Simulation summary

* (11-20)-oriented gamma2-Al8Cr5 surface, Al termination above Cr2Al3: DFT-r2SCAN surface energy 1.40 J/m2
* (100)-oriented Ge12Ni19 surface (#5), Ni6Ge3 termination above Ge: DFT-r2SCAN surface energy 1.51 J/m2
* TiSi (titanium monosilicide) (#63), (010)-oriented surface, Ti termination above Si: DFT-r2SCAN surface energy 2.05 J/m2
* BaSn(PO4)2 (C2/m), (001) surface, ending in half a plane of Ba over O: DFT-r2SCAN surface energy 0.82 J/m2
* (101)-oriented AgCl3Rb2 surface (#62), Ag termination above 2 Cl: r2SCAN+rVV10 surface energy 0.31 J/m2
* BaMn(PO4)F2 (P21/c), (010) surface, ending in O over Ba: r2SCAN+U surface energy 0.74 J/m2
* (01-12)-oriented AuCoS2 surface (#166), S termination above CoAu: DFT-r2SCAN surface energy 0.62 J/m2
* (010)-oriented Cl2Ni3O10Se4 surface (#12), half a layer of NiCl2 termination above 3 O: r2SCAN+U surface energy 0.38 J/m2
* (201)-oriented O6Sc3Y surface (#206), O termination above ScO, Sc and 4 O: DFT-r2SCAN surface energy 1.81 J/m2
* (011)-oriented Ga3La2Ru2 surface (#2), LaGa termination above Ru: DFT-r2SCAN surface energy 1.17 J/m2
* (10-10)-oriented AgLa3S7Sn surface (#173), S termination above S and La: DFT-r2SCAN surface energy 0.60 J/m2
* Fe2(SeO4)3 (iron(III) selenate) (#14), (001)-oriented surface, O termination above O and 2 O: r2SCAN+U surface energy 0.39 J/m2
* (101)-oriented BiTe5Y5 surface (#12), BiTe5Y5 termination above BiTe5Y5: r2SCAN+rVV10 surface energy 0.58 J/m2
* NdCoC2 (Cc), (010) surface, ending in C over NdCoC: DFT-r2SCAN surface energy 1.49 J/m2
* (10-11)-oriented NaNdS2 surface (#166), half a layer of Na termination above S: DFT-r2SCAN surface energy 0.73 J/m2
* La2NiAgZn (P21/m), (001) surface, ending in LaAg over Zn: DFT-r2SCAN surface energy 0.74 J/m2
* Sr2MoO4 (Pbca), (001) surface, ending in half a plane of O over O, Sr2Mo, O, 2 O and O: r2SCAN+U surface energy 1.06 J/m2
* (01-12)-oriented C4Hf3Nb surface (#166), half a layer of Hf termination above 2 C: DFT-r2SCAN surface energy 3.15 J/m2
* (001)-oriented Te2Y surface (#129), half a layer of Te termination above Y: r2SCAN+rVV10 surface energy 0.50 J/m2
* (100)-oriented BaLaO surface (#129), half a layer of BaLaO termination above BaLaO: r2SCAN+rVV10 surface energy 0.60 J/m2
* (10-10)-oriented IrMn3 surface (#194), 2 Mn termination above MnIr: DFT-r2SCAN surface energy 1.73 J/m2
* La3SbS6 (Cmc21), (010) surface, ending in Sb over 2 S, S and 3 La: r2SCAN+rVV10 surface energy 0.75 J/m2
* LiGaCl4 (lithium tetrachlorogallate) (#14), (100)-oriented surface, Cl termination above Li: DFT-r2SCAN surface energy 0.08 J/m2
* Pr3WO6(BO3) (P63), (10-10) surface, ending in 2 O over O: DFT-r2SCAN surface energy 1.24 J/m2
* CuSeO4 (copper selenate) (#11), (120)-oriented surface, O termination above O: DFT-r2SCAN surface energy 0.43 J/m2
* (21-30)-oriented wurtzite gallium arsenide surface (#186), GaAs termination above GaAs: DFT-r2SCAN surface energy 0.64 J/m2 [observed: GaAs (F-43m): surface energy 0.73 J/m² (single crystal, (110) face, indentation bend fracture)]
* (110)-oriented B2C2Mg surface (#58), B termination above C and B: DFT-r2SCAN surface energy 2.30 J/m2
* La2IrO5 (I4/m), (121) surface, ending in O over O and LaIrO: DFT-r2SCAN surface energy 0.71 J/m2
* (001)-oriented Ga3Ti4Zn surface (#69), half a layer of ZnGa termination above 2 Ti: DFT-r2SCAN surface energy 2.03 J/m2
* TmCuSi (P63/mmc), (10-10) surface, ending in half a plane of Tm over CuSi: DFT-r2SCAN surface energy 2.06 J/m2
* Mg8IrAu2 (C2/m), (20-1) surface, ending in Mg over Au: DFT-r2SCAN surface energy 0.86 J/m2
* Sr3(BO3)As (P63/mmc), (0001) surface, ending in half a plane of As over Sr: DFT-r2SCAN surface energy 1.19 J/m2